r2SCAN meta-GGA run on tetragonal Ga4Ir3La2Ni (P-4m2), 193Ir Mössbauer effect finished: mean isomer shift against Ir metal = 0.92 mm/s
r2SCAN meta-GGA run on monoclinic Ir4Si14Y5 (P21/c), 193Ir Mössbauer effect finished: mean isomer shift against Ir metal = 0.28 mm/s
r2SCAN meta-GGA run on Sr2MnIr3Ge4 (P-4m2), 193Ir Mössbauer spectrum finished: mean isomer shift against Ir metal = 0.51 mm/s
r2SCAN meta-GGA run on Ca2FeIr4Si3 (P-4m2), 193Ir Mössbauer spectrum finished: mean isomer shift against Ir metal = 0.81 mm/s
r2SCAN meta-GGA run on orthorhombic Co2Ir3Pt2 (Cmmm), 193Ir Mössbauer effect finished: mean isomer shift against Ir metal = 0.27 mm/s
r2SCAN meta-GGA run on YIr4Ga6 (P-6m2), 193Ir Mössbauer spectrum finished: mean isomer shift against Ir metal = 0.52 mm/s
r2SCAN meta-GGA run on tetragonal Ir3PdY4 (P4/mmm), 193Ir Mössbauer effect finished: mean isomer shift against Ir metal = 1.62 mm/s
r2SCAN meta-GGA run on tetragonal GaIr4Si3Zr2 (P-4m2), 193Ir Mössbauer effect finished: mean isomer shift against Ir metal = 0.60 mm/s
r2SCAN meta-GGA run on cubic Ga16Ir7Sc6 (Fm-3m), 193Ir Mössbauer effect finished: mean isomer shift against Ir metal = -0.05 mm/s
r2SCAN meta-GGA run on WMnIr6 (P4/mmm), 193Ir Mössbauer spectrum finished: mean isomer shift against Ir metal = 0.43 mm/s
r2SCAN meta-GGA run on monoclinic Ca2Ge3Ir2Zn (Cm), 193Ir Mössbauer effect finished: mean isomer shift against Ir metal = 0.52 mm/s
r2SCAN meta-GGA run on orthorhombic B3Ir4Mg (Pmmm), 193Ir Mössbauer effect finished: mean isomer shift against Ir metal = -0.33 mm/s
r2SCAN meta-GGA run on hexagonal GaIrU (P-62m), 193Ir Mössbauer effect finished: mean isomer shift against Ir metal = 1.81 mm/s
r2SCAN meta-GGA run on tetragonal HfIr6Ru (P4/mmm), 193Ir Mössbauer effect finished: mean isomer shift against Ir metal = 0.44 mm/s
r2SCAN meta-GGA run on hexagonal InIrLa (P-62m), 193Ir Mössbauer effect finished: mean isomer shift against Ir metal = 1.17 mm/s
r2SCAN meta-GGA run on tetragonal AlB2Ir5Zr2 (P4/mbm), 193Ir Mössbauer effect finished: mean isomer shift against Ir metal = 0.05 mm/s
r2SCAN meta-GGA run on tetragonal In5Ir4Ni (P4/mmm), 193Ir Mössbauer effect finished: mean isomer shift against Ir metal = -1.40 mm/s
r2SCAN meta-GGA run on triclinic Ca5Cu2Ir2O12 (P1), 193Ir Mössbauer effect finished: mean isomer shift against Ir metal = 0.15 mm/s
r2SCAN meta-GGA run on Ti2CrCoIr2Ga2 (P-4m2), 193Ir Mössbauer spectrum finished: mean isomer shift against Ir metal = 0.59 mm/s
r2SCAN meta-GGA run on orthorhombic Ir6Mg5Sn (Cmmm), 193Ir Mössbauer effect finished: mean isomer shift against Ir metal = -0.56 mm/s
r2SCAN meta-GGA run on orthorhombic Ba4Ir2O10Rh (Cmc21), 193Ir Mössbauer effect finished: mean isomer shift against Ir metal = -0.66 mm/s
r2SCAN meta-GGA run on BaIr4Ge6 (Fmm2), 193Ir Mössbauer spectrum finished: mean isomer shift against Ir metal = -0.38 mm/s
r2SCAN meta-GGA run on tetragonal HfIr3Sc2 (P4/mmm), 193Ir Mössbauer effect finished: mean isomer shift against Ir metal = 1.18 mm/s
r2SCAN meta-GGA run on La3Rh2Ir7 (R-3m), 193Ir Mössbauer spectrum finished: mean isomer shift against Ir metal = 1.17 mm/s